{"compound": "NaCl-type KH(100) on top of rhombohedral MoS₂(0001)", "method": "r2SCAN+rVV10 with HSE06 band edges", "valence band discontinuity ΔE_v (positive if higher in the film) [eV]": 0.341, "conduction band discontinuity ΔE_c (positive if higher in the film) [eV]": 3.44}
{"compound": "junction between InAsP (P content 68.75%) and In₀.₆₂₅Ga₀.₃₇₅As₀.₈₇₅P₀.₁₂₅, pseudomorphic on InP(001)", "method": "HSE06 + spin-orbit coupling", "conduction band discontinuity ΔE_c (positive if higher in the second layer) [eV]": -0.170, "valence band discontinuity ΔE_v (positive if higher in the first layer) [eV]": -0.191, "computed band gap E_g of the first layer [eV]": 1.02, "computed band gap E_g of the second layer [eV]": 0.659}
{"compound": "monoclinic Pt₅Se₄(001)/orthorhombic CaH₂(100) interface", "method": "r2SCAN+rVV10", "remark": "this method failed a lab check: work of separation", "ideal work of separation [J/m^2]": 1.27}
{"compound": "ThY₃N₄", "space_group": "Cmmm", "method": "r2SCAN", "bulk modulus K [GPa]": 171}
{"compound": "2D heterostructure LaOBr/BiBrTe", "method": "r2SCAN+rVV10", "interlayer binding energy per unit area [meV/Å²]": 10.2, "interface spacing [angstrom]": 3.61, "interlayer dipole step [eV]": -0.0739}
{"compound": "cubic SrZrO₃(110)/cubic GaSb(110) interface", "method": "r2SCAN+rVV10", "ideal work of separation [J/m^2]": 1.34, "shortest distance across the interface [angstrom]": 1.92, "dipole potential step across the interface [eV]": -1.56}
{"compound": "hexagonal Cr₂AlC(0001) contact on hexagonal CaIn₂P₂(0001)", "method": "r2SCAN+rVV10 with HSE06 band edges", "remark": "this method failed a lab check: a barrier's change between two metals on one substrate", "Φ_Bn [eV]": 1.29, "Φ_Bp [eV]": -0.147}
{"compound": "body-centered cubic Ta(100)/orthorhombic antiperovskite Ba₃GeO(010) interface", "method": "r2SCAN+rVV10", "shortest distance across the interface [angstrom]": 1.92, "dipole potential step across the interface [eV]": 1.91}
{"compound": "cubic SnTe(100) on top of hexagonal AlN(10-10)", "method": "r2SCAN+rVV10 with HSE06 band edges", "valence band discontinuity ΔE_v (positive if higher in the film) [eV]": 2.73, "conduction band discontinuity ΔE_c (positive if higher in the film) [eV]": -2.66}
{"compound": "cubic ZrRu(110)/rhombohedral KErS₂(10-14) interface, fit 2", "method": "r2SCAN+rVV10", "shortest distance across the interface [angstrom]": 2.46, "dipole potential step across the interface [eV]": 1.96}
{"compound": "junction between BaSnO₃ and LaScO₃, pseudomorphic on BaSnO₃(001)", "method": "a dielectric-dependent hybrid + spin-orbit coupling", "remark": "this method failed a lab check: barrier for electrons", "conduction band discontinuity ΔE_c (positive if higher in the second layer) [eV]": 3.51}
{"compound": "In0.1875Al0.5Ga0.3125N/GaN on ZnO(0001)", "method": "HSE06 + spin-orbit coupling", "conduction band discontinuity ΔE_c (positive if higher in the second layer) [eV]": -0.0853, "computed band gap E_g of the first layer [eV]": 3.33, "computed band gap E_g of the second layer [eV]": 3.04}
{"compound": "face-centered cubic Pt(111)/cubic Laves phase MgCu₂(111) interface", "method": "r2SCAN+rVV10", "ideal work of separation [J/m^2]": 4.48, "shortest distance across the interface [angstrom]": 2.57, "work function of the film minus that of the substrate [eV]": 1.77}
{"compound": "cubic LaP(100) on top of cubic GeTe(100), fit 2", "method": "r2SCAN+rVV10 with HSE06 band edges", "valence band discontinuity ΔE_v (positive if higher in the film) [eV]": -0.455, "conduction band discontinuity ΔE_c (positive if higher in the film) [eV]": -0.663}
{"compound": "trigonal Ge₂As₂Te₅(0001)/cubic GaAs(111)B interface", "method": "r2SCAN+rVV10", "ideal work of separation [J/m^2]": 0.475, "shortest distance across the interface [angstrom]": 2.65, "dipole potential step across the interface [eV]": -0.624}
{"compound": "tetragonal CuGaSe₂(101) on top of cubic Si(100), fit 4", "method": "r2SCAN+rVV10 with HSE06 band edges", "valence band discontinuity ΔE_v (positive if higher in the film) [eV]": -0.405, "conduction band discontinuity ΔE_c (positive if higher in the film) [eV]": -0.157}